First-principles data

formula & case & functional & remark & result \\
\hline
clean ruthenium (0001) surface & reaction Hf(NMe2)4 → C8H23HfN4* + H* (by C-H scission; Hf(NMe2)4 = tetrakis(dimethylamido)hafnium) at a full inhibitor layer of CF3C2H4SH (bound by CF3C2H4SH → C3H4SF3* + ½ H2; 5.7 per nm²), surface cell area 1.57 nm², p = 10 Pa & transition-state theory on rev-vdW-DF2//r²SCAN+rVV10 & not checked against measurements; a surface atom is drawn up, over an unknown barrier; from a constrained structure, not a true saddle; the final products' energy is unknown; with estimated vibrations & log₁₀ of the net reaction rate per surface site (s⁻¹) at 150 °C, side reactions ignored -69.4; log₁₀ of the net reaction rate per surface site (s⁻¹) at 250 °C, side reactions ignored -57.4; log₁₀ of the net reaction rate per surface site (s⁻¹) at 350 °C, side reactions ignored -49.2 \\
clean tungsten (110) surface & reaction SiH3(NiPr2) → SiH3* + NiPr2* (SiH3(NiPr2) = (diisopropylamino)silane) at a full inhibitor layer of aniline (bound by aniline → C6H6N* + ½ H2; 2.7 per nm²), surface cell area 1.48 nm², p = 10 Pa & transition-state theory on optB88-vdW//r²SCAN+rVV10 & not checked against measurements; from a constrained structure, not a true saddle; other bonds change too; the inhibitors move aside, over an unknown barrier; the product can fall back, so it assumes a further step that takes 1 s; with estimated vibrations & log₁₀ of the net reaction rate per surface site (s⁻¹) at 150 °C, side reactions ignored -26.5; log₁₀ of the net reaction rate per surface site (s⁻¹) at 250 °C, side reactions ignored -21.7; log₁₀ of the net reaction rate per surface site (s⁻¹) at 350 °C, side reactions ignored -20.3 \\
clean NiAl(110) & reaction [C4H9S]* + Hf(NMe2)4 → NMe2* + [C4H9S]Hf(NMe2)3 (Hf(NMe2)4 = tetrakis(dimethylamido)hafnium) at a full inhibitor layer of butanethiol (bound by BuSH → C4H9S* + ½ H2; 6.5 per nm²), surface cell area 0.92 nm², p = 10 Pa & transition-state theory on optB88-vdW//r²SCAN+rVV10 & not checked against measurements; a by-product's leaving isn't counted; a higher saddle may lie on the way; a surface atom is drawn up, over an unknown barrier; an inhibitor lifts off the surface, over an unknown barrier; crowded by its periodic images; from a constrained structure, not a true saddle; includes a rearrangement of the surface; the products lie above the transition state; the separated products may be too high; the top may be a constrained point on the way into the layer; with estimated vibrations & log₁₀ of the net reaction rate per surface site (s⁻¹) at 150 °C, side reactions ignored -23.6; log₁₀ of the net reaction rate per surface site (s⁻¹) at 250 °C, side reactions ignored -18.5; log₁₀ of the net reaction rate per surface site (s⁻¹) at 350 °C, side reactions ignored -15.1 \\
clean TiN(100) & reaction [C8H17S]* + Ru(tmm)(CO)3 → [C8H17S]Ru(tmm)(CO)2* + CO (Ru(tmm)(CO)3 = tricarbonyl(trimethylenemethane)ruthenium) at a full inhibitor layer of 1-octanethiol (bound by OctSH → C8H17S* + ½ H2; 5.6 per nm²), less one molecule per cell,, surface cell area 1.78 nm², p = 10 Pa & transition-state theory on optB88-vdW//r²SCAN+rVV10 & not checked against measurements; from a constrained structure, not a true saddle; its electronic state is in doubt; the final products' energy is unknown; the reference layer relaxed to a lower form; with estimated vibrations & log₁₀ of the net reaction rate per surface site (s⁻¹) at 150 °C, side reactions ignored -35.7; log₁₀ of the net reaction rate per surface site (s⁻¹) at 250 °C, side reactions ignored -29.4; log₁₀ of the net reaction rate per surface site (s⁻¹) at 350 °C, side reactions ignored -25.0 \\
wz-CoO(0001) with 5.7 bridging OH nm⁻², as a model of the native oxide on cobalt & reaction O-H* + Ru(tmm)(CO)3 → O-Ru(CO)3(tmm·H)* (Ru(tmm)(CO)3 = tricarbonyl(trimethylenemethane)ruthenium) at a full inhibitor layer of (dimethylamino)trimethylsilane (bound by SiMe3(NMe2) + H* → SiC3H9* + C2H7N; 2.8 per nm²), surface cell area 1.40 nm², p = 10 Pa & transition-state theory on rev-vdW-DF2//r²SCAN+rVV10 & not checked against measurements; from a constrained structure, not a true saddle; the final products' energy is unknown; this method nearly closes the oxide's gap; with estimated vibrations & log₁₀ of the net reaction rate per surface site (s⁻¹) at 150 °C, side reactions ignored -55.1; log₁₀ of the net reaction rate per surface site (s⁻¹) at 250 °C, side reactions ignored -44.7; log₁₀ of the net reaction rate per surface site (s⁻¹) at 350 °C, side reactions ignored -37.6 \\
clean copper (111) surface & reaction C8H18O3P* → C8H17* + HO3P* at a full inhibitor layer of octylphosphonic acid (bound by OctPO3H2 → PC8H18O3* + ½ H2; 5.4 per nm²), slab cell with a surface area of 1.48 nm² & transition-state theory on optB88-vdW//r²SCAN+rVV10 & r2SCAN+rVV10 missed its lab check on layers' densities and losses; a higher saddle may lie on the way; a surface atom is also pulled from its site; an unconfirmed saddle; faster ways of decomposing weren't searched; other bonds change too; the product can fall back, so it assumes a further step that takes 1 s; the products may lie far above their lowest places; with estimated vibrations & log₁₀ of the net reaction rate per surface site (s⁻¹) at 150 °C, side reactions ignored -27.4; log₁₀ of the net reaction rate per surface site (s⁻¹) at 250 °C, side reactions ignored -22.2; log₁₀ of the net reaction rate per surface site (s⁻¹) at 350 °C, side reactions ignored -18.7; log₁₀ of the net reaction rate per surface site (s⁻¹) at 450 °C, side reactions ignored -16.1 \\
amorphous MoO$_{3}$ with 4.1 OH/nm² (model of the native oxide on Mo) & reaction Ru(tmm)(CO)3 → Ru(tmm)(CO)2* + CO (Ru(tmm)(CO)3 = tricarbonyl(trimethylenemethane)ruthenium) at a full inhibitor layer of butanethiol (bound by BuSH + OH* → C4H9S* + H2O; 4.1 per nm²), surface cell area 1.46 nm², p = 10 Pa & transition-state theory on HSE06-D3(BJ)//r²SCAN+rVV10 & not checked against measurements; an unconfirmed saddle; one patch of a glass that a learned potential made; the separated products may be too high; with estimated vibrations & log₁₀ of the net reaction rate per surface site (s⁻¹) at 150 °C, side reactions ignored -27.1; log₁₀ of the net reaction rate per surface site (s⁻¹) at 250 °C, side reactions ignored -21.8; log₁₀ of the net reaction rate per surface site (s⁻¹) at 350 °C, side reactions ignored -18.3 \\
methylated amorphous SiO$_{2}$ with 2.8 Si-CH$_{3}$/nm² and 1.4 OH/nm² (model of SiOCH) & reaction Ru(PhEt)(Et-chd) → Ru(PhEt)* + Et-chd (Ru(PhEt)(Et-chd) = (1-ethyl-1,4-cyclohexadiene)(ethylbenzene)ruthenium) at a full inhibitor layer of bis(dimethylamino)dimethylsilane (bound by SiMe2(NMe2)2 + H* → SiC4H12N* + C2H7N; 0.7 per nm²), surface cell area 1.45 nm², p = 10 Pa & transition-state theory on HSE06-D3(BJ)//r²SCAN+rVV10 & not checked against measurements; a spectator ligand has slipped on or left its metal; no saddle was found; one patch of a glass that a learned potential made; the products lie above the transition state; the slab may have a lower form; with estimated vibrations & log₁₀ of the net reaction rate per surface site (s⁻¹) at 150 °C, side reactions ignored -33.4; log₁₀ of the net reaction rate per surface site (s⁻¹) at 250 °C, side reactions ignored -26.2; log₁₀ of the net reaction rate per surface site (s⁻¹) at 350 °C, side reactions ignored -21.3 \\
OH-terminated disordered RuO$_{2}$ layer on Ru(0001) at 3.8 OH/nm², modelling native ruthenium oxide & reaction Hf(NEtMe)4 → C12H31HfN4* + H* (by C-H scission; Hf(NEtMe)4 = tetrakis(ethylmethylamido)hafnium), surface cell area 1.57 nm², p = 10 Pa & transition-state theory on r²SCAN+rVV10 & this method missed its lab check on sticking probabilities; a lower, reacted state exists; a structure isn't fully relaxed; includes a change of the surface's moments; includes a rearrangement of the surface; one patch of a glass that a learned potential made; the product can fall back, so it assumes a further step that takes 1 s & log₁₀ of the net reaction rate per surface site (s⁻¹) at 150 °C, side reactions ignored 0.2; log₁₀ of the net reaction rate per surface site (s⁻¹) at 250 °C, side reactions ignored 0.2; log₁₀ of the net reaction rate per surface site (s⁻¹) at 350 °C, side reactions ignored 0.1; log₁₀ of the net reaction rate per surface site (s⁻¹) at 450 °C, side reactions ignored 0.1 \\
amine-functionalized monoclinic HfO$_{2}$(001) bearing 3.8 bridging NH$_{2}$ and 3.8 bridging OH groups per square nanometer & reaction O-H* + HfCl4 → O-HfCl3* + HCl at a full inhibitor layer of aniline (bound by aniline + NH2* → C6H6N* + NH3; 3.8 per nm²), surface cell area 1.06 nm², p = 10 Pa & transition-state theory on r²SCAN+rVV10 & not checked against measurements; from a constrained structure, not a true saddle; the slab has a lower form; the true top may be higher; with estimated vibrations & log₁₀ of the net reaction rate per surface site (s⁻¹) at 150 °C, side reactions ignored -17.4; log₁₀ of the net reaction rate per surface site (s⁻¹) at 250 °C, side reactions ignored -14.2; log₁₀ of the net reaction rate per surface site (s⁻¹) at 350 °C, side reactions ignored -12.0 \\
hydroxylated monoclinic ZrO2(-111), with 4.5 bridging OH per nm², carrying the product of O-H* + RuCpEt(CO)2 → O-RuEt(CO)2* + CpH & reaction RuEt(CO)2* + H2 → RuH(CO)2* + C2H6, surface cell area 1.33 nm², p = 10 Pa & transition-state theory on ωB97M-V//r²SCAN+rVV10 & not checked against measurements; a higher saddle may lie on the way; the reference surface relaxed to a lower form & log₁₀ of the net reaction rate per surface site (s⁻¹) at 150 °C, side reactions ignored -3.9; log₁₀ of the net reaction rate per surface site (s⁻¹) at 250 °C, side reactions ignored -2.8; log₁₀ of the net reaction rate per surface site (s⁻¹) at 350 °C, side reactions ignored -2.0; log₁₀ of the net reaction rate per surface site (s⁻¹) at 450 °C, side reactions ignored -1.4 \\
amorphous TiO$_{2}$ (4.1 OH/nm²) after the reaction Mo(C$_{6}$H$_{6}$)$_{2}$ → Mo(C$_{6}$H$_{6}$)* + C$_{6}$H$_{6}$ & reaction Mo(C6H6)* + H2 → Mo(H2)* + C6H6 (with the co-reactant's H-H bond parted), surface cell area 1.46 nm², p = 10 Pa & transition-state theory on rev-vdW-DF2//r²SCAN+rVV10 & not checked against measurements; a lower path may exist; a spin crossing wasn't calculated; one patch of a glass that a learned potential made; the adsorbed product is no minimum; the precursor's own reaction is doubtful & log₁₀ of the net reaction rate per surface site (s⁻¹) at 150 °C, side reactions ignored -7.7; log₁₀ of the net reaction rate per surface site (s⁻¹) at 250 °C, side reactions ignored -4.8; log₁₀ of the net reaction rate per surface site (s⁻¹) at 350 °C, side reactions ignored -3.0; log₁₀ of the net reaction rate per surface site (s⁻¹) at 450 °C, side reactions ignored -2.0 \\